Computed values

Q: What does r²SCAN give for YMnIrSi2 (space group I-4m2, tetragonal)?
A: The N(EF) is 0.30 per eV per atom.

Task: estimate the r²SCAN+U shifted to the HSE06 gap result for Rb3CuMn2Cl9 (space group C2/m, monoclinic).
Answer: static refractive index n(0) 1.99, ion-clamped dielectric constant 3.96, RI at 589 nm 2.60, zero-frequency electronic birefringence Δn(0) 0.244, birefringence Δn at 589 nm 1.712 and photon energy hν at the 1 per micron onset of direct absorption 1.53 eV

Q: What does r²SCAN give for NbNi2Rh (space group Pmmn, orthorhombic)?
A: The Nb 4d electron count per atom (filled states) is 4.2, the occupied Nb 4d band center relative to the Fermi level is -3.27 eV, the Ni 3d electron count per atom (filled states) is 8.8, the occupied Ni 3d band center relative to the Fermi level is -2.12 eV, the Rh 4d electron count per atom (filled states) is 8.3 and the occupied Rh 4d band center relative to the Fermi level is -3.35 eV.

Q: What does r²SCAN give for RbKCdO2 (space group I4mm, tetragonal)?
A: The energy above the convex hull is 61 meV/atom, the cohesive energy of the solid is 2.88 eV atom⁻¹ and the calculated density is 3.91 g cm⁻³.